ordered Sn0.125Ge0.125Si0.75 (No. 25), under an applied pressure of 3 GPa
functional: PET-OMAD-S (machine-learned potential)
lowest Γ-point phonon frequency excluding acoustic modes (imaginary reported as negative): 57.36 cm⁻¹

molybdenum vanadium carbide (MoV2C2) (No. 166)
functional: DFT (r2SCAN)
lowest Γ-point phonon frequency excluding acoustic modes (imaginary reported as negative): 164.5 cm⁻¹

AgScGeS4 (No. 82), in the AgAlGeS4 lattice
functional: hybrid DFT (HSE06)
lowest Γ-point phonon frequency excluding acoustic modes (imaginary reported as negative): 45.12 cm⁻¹

FePb intermetallic (No. 191)
functional: HISS
lowest Γ-point phonon frequency excluding acoustic modes (imaginary reported as negative): 41.35 cm⁻¹

Ru5Ga intermetallic (No. 65)
functional: hybrid DFT (HSE06)
lowest Γ-point phonon frequency excluding acoustic modes (imaginary reported as negative): 56.84 cm⁻¹

Si3CSn2 (No. 44)
functional: hybrid DFT (HSE06)
lowest Γ-point phonon frequency excluding acoustic modes (imaginary reported as negative): 63.71 cm⁻¹

sodium gold phosphide (NaAuP2) (No. 8)
functional: DFT-PBEsol
remark: doubtful
lowest Γ-point phonon frequency excluding acoustic modes (imaginary reported as negative): 96.40 cm⁻¹

Mg2GaSi (Amm2), -2.25% uniaxial strain along [100]
functional: SevenNet-l3i5 (machine-learned potential)
lowest Γ-point phonon frequency excluding acoustic modes (imaginary reported as negative): 87.66 cm⁻¹

barium cadmium silver germanide (Ba2Cd3AgGe4) (No. 21)
functional: DFT-PBEsol
lowest Γ-point phonon frequency excluding acoustic modes (imaginary reported as negative): 36.64 cm⁻¹

GaAl3AsP3 (No. 156)
functional: MACE-MPA-0 (machine-learned potential)
lowest Γ-point phonon frequency excluding acoustic modes (imaginary reported as negative): 68.28 cm⁻¹

Cu2Hg2In2TeS5 (P1)
functional: DFT (r2SCAN)
lowest Γ-point phonon frequency excluding acoustic modes (imaginary reported as negative): 30.17 cm⁻¹

cadmium indium aluminum oxide (Cd2InAl3O8) (No. 166)
functional: PET-OMat-S (machine-learned potential)
lowest Γ-point phonon frequency excluding acoustic modes (imaginary reported as negative): 126.5 cm⁻¹
mean κ_lat (T = 300 K): 10.33 W/m-K
phonon thermal conductivity κ_ph in the plane normal to c at room temperature: 8.413 W/m-K
lattice thermal conductivity κ_L along c at room temperature: 14.18 W/m-K
mean κ_lat of the monoisotopic crystal at room temperature: 10.50 W/m-K

Ga3N2As (No. 156)
functional: DFT (r2SCAN)
lowest Γ-point phonon frequency excluding acoustic modes (imaginary reported as negative): 47.15 cm⁻¹

In4Co (I4/mmm)
functional: SevenNet-l3i5 (machine-learned potential)
lowest Γ-point phonon frequency excluding acoustic modes (imaginary reported as negative): 18.25 cm⁻¹

In2PbBr2I2 (No. 12)
functional: DFT (r2SCAN)
lowest Γ-point phonon frequency excluding acoustic modes (imaginary reported as negative): 24.18 cm⁻¹
average ε_∞: 5.867
zero-frequency electronic refractive index (directional average): 2.422

ordered Ga0.75Al0.25As (No. 8), in the Ga3AlP4 lattice
functional: DFT-PBEsol
lowest Γ-point phonon frequency excluding acoustic modes (imaginary reported as negative): 23.32 cm⁻¹